Simulation summary

With r²SCAN+rVV10, we obtain for Ba2InO3I (space group P4/nmm) an electron mass (in the ab plane) of 0.32 m_e and an electron mass (along c) of 0.64 m_e.

Calculations on AlS6ScY2 (space group R3, rhombohedral) with DFT-r2SCAN yield an electron mass (in the ab plane) of 1.2 m_e and an electron mass (along c) of 1.5 m_e.

With DFT-r2SCAN, we obtain for orthorhombic Cu$_{2}$ZnO$_{4}$ (space group No. 57) an electron mass (along c) of 0.42 m_e, an electron mass (along b) of 1.6 m_e and an electron mass (along a) of 14 m_e.

Calculations on monoclinic BaSr(CN$_{2}$)I$_{2}$ (space group No. 8) with r²SCAN+rVV10 yield an electron mass (along b) of 0.54 m_e, an electron mass (along c) of 0.79 m_e and an electron mass (normal to the bc plane) of 2.3 m_e.

Calculations on triclinic C$_{4}$H$_{4}$O$_{2}$ (space group No. 2) with r²SCAN+rVV10 yield an electron mass (at 17° from the normal to the ac plane) of 2.5 m_e, an electron mass (at 18° from a) of 7.2 m_e and an electron mass (at 2° from c) of 19 m_e.

With r²SCAN+rVV10, we obtain for Cl2S2U (space group C2/m, monoclinic) an electron mass (at 13° from [101]) of 6.3 m_e and an electron mass (at 14° from [10−1]) of 20 m_e.

With r²SCAN+U+rVV10, we obtain for monoclinic TlCuCrCl$_{6}$ (space group No. 5) an electron mass (along b) of 14 m_e and an electron mass (at 2° from c) of 36 m_e.

Calculations on tetragonal RbYSe$_{4}$ (space group No. 125) with r²SCAN+rVV10 yield an electron mass (in the ab plane) of 0.36 m_e and an electron mass (along c) of 3.5 m_e.

With r²SCAN+rVV10, we obtain for Rb2SrCaAs2 (space group P-4m2) an electron mass (in the ab plane) of 0.23 m_e and an electron mass (along c) of 0.33 m_e.

Calculations on trigonal RbYVCl$_{6}$ (space group No. 163) with r²SCAN+U+rVV10 yield an electron mass (in the ab plane) of 4.3 m_e and an electron mass (along c) of 30 m_e.

Calculations on orthorhombic lithium rhodanide (LiSCN) (space group No. 62) with DFT-r2SCAN yield an electron mass (along c) of 1.4 m_e, an electron mass (along b) of 2.0 m_e and an electron mass (along a) of 3.0 m_e.

With r²SCAN+U, we obtain for monoclinic Li$_{2}$CoCrO$_{4}$ (space group No. 10) an electron mass (at 8° from a) of 1.3 m_e, an electron mass (along b) of 1.9 m_e and an electron mass (at 8° from the normal to the ab plane) of 3.3 m_e.

With r²SCAN+rVV10, we obtain for rhombohedral Tl$_{2}$HgZrCl$_{6}$ (space group No. 146) an electron mass (in the ab plane) of 5.2 m_e and an electron mass (along c) of 11 m_e.

Calculations on triclinic C$_{6}$H$_{12}$N$_{2}$O$_{8}$S$_{2}$ (space group No. 2) with r²SCAN+rVV10 yield an electron mass (at 2° from a) of 2.4 m_e and an electron mass (at 13° from [011]) of 26 m_e.

Calculations on Ag2Na2Se4U (space group C2/m, monoclinic) with DFT-r2SCAN yield an electron mass (at 7° from the normal to the ab plane) of 1.7 m_e, an electron mass (along b) of 3.8 m_e and an electron mass (at 7° from a) of 5.9 m_e.

Calculations on rhombohedral dilithium molybdate (Li$_{2}$MoO$_{4}$) (space group No. 148) with DFT-r2SCAN yield an electron mass (in the ab plane) of 40 m_e and an electron mass (along c) of 34 m_e.

Calculations on orthorhombic Rb$_{5}$As$_{2}$Br$_{2}$ (space group No. 64) with r²SCAN+rVV10 yield an electron mass (along b) of 1.3 m_e and an electron mass (along c) of 1.3 m_e.

With r²SCAN+rVV10, we obtain for Ag4GeTe3 (space group Cc) an electron mass (at 3° from the normal to the bc plane) of 0.38 m_e, an electron mass (at 3° from c) of 0.98 m_e and an electron mass (along b) of 1.5 m_e.

With r²SCAN+U, we obtain for trigonal NaSrVF$_{6}$ (space group No. 149) an electron mass (along c) of 26 m_e.

With r²SCAN+rVV10, we obtain for triclinic C$_{33}$H$_{24}$N$_{4}$ (space group No. 1) an electron mass (at 7° from a) of 2.6 m_e, an electron mass (at 30° from [1−11]) of 3.3 m_e and an electron mass (at 30° from [1−1−1]) of 5.3 m_e.

Calculations on tetragonal FrHgCl$_{2}$ (space group No. 107) with r²SCAN+rVV10 yield an electron mass (in the ab plane) of 0.82 m_e and an electron mass (along c) of 0.11 m_e.

Calculations on orthorhombic TaI$_{2}$Cl$_{2}$ (space group No. 71) with r²SCAN+rVV10 yield an electron mass (along c) of 1.2 m_e, an electron mass (along a) of 3.2 m_e and an electron mass (along b) of 3.6 m_e.

Calculations on orthorhombic TlNbTeO$_{6}$ (space group No. 46) with DFT-r2SCAN yield an electron mass (along b) of 0.76 m_e, an electron mass (along a) of 1.4 m_e and an electron mass (along c) of 3.0 m_e.

Calculations on trigonal HgNpVI$_{6}$ (space group No. 149) with r²SCAN+U+rVV10 yield an electron mass (in the ab plane) of 12 m_e and an electron mass (along c) of 28 m_e.

With r²SCAN+rVV10, we obtain for Ba2Sn3S8 (space group C2/m) an electron mass (along b) of 0.27 m_e, an electron mass (at 9° from [10−1]) of 0.39 m_e and an electron mass (at 29° from the normal to the ab plane) of 0.54 m_e.

With r²SCAN+rVV10, we obtain for Y7PtBr12 (space group R-3) an electron mass (in the ab plane) of 1.5 m_e and an electron mass (along c) of 0.95 m_e.

With r²SCAN+rVV10, we obtain for rhombohedral ordered GeTe$_{0.75}$Se$_{0.25}$ (space group No. 160) an electron mass (in the ab plane) of 0.52 m_e and an electron mass (along c) of 0.20 m_e.

Calculations on bustamite-type CaFeSi$_{2}$O$_{6}$ with r²SCAN+U yield an electron mass (at 19° from a) of 0.51 m_e, an electron mass (at 16° from [11−1]) of 0.53 m_e and an electron mass (at 12° from [1−1−1]) of 0.54 m_e.

With DFT-r2SCAN, we obtain for trigonal CaNiIO$_{6}$ (space group No. 149) an electron mass (in the ab plane) of 3.0 m_e and an electron mass (along c) of 14 m_e.

With DFT-r2SCAN, we obtain for Na2Np2HfS6 (space group C2/m) an electron mass (along b) of 0.34 m_e, an electron mass (along a) of 0.42 m_e and an electron mass (normal to the ab plane) of 1.4 m_e.

Calculations on triclinic strontium germanate (SrGeO$_{3}$) (space group No. 2) with DFT-r2SCAN yield an electron mass (at 2° from a) of 0.42 m_e, an electron mass (normal to the ac plane) of 0.44 m_e and an electron mass (at 2° from c) of 0.46 m_e.

With DFT-r2SCAN, we obtain for rhombohedral BaCa$_{2}$MoO$_{6}$ (space group No. 148) an electron mass (in the ab plane) of 1.5 m_e and an electron mass (along c) of 1.8 m_e.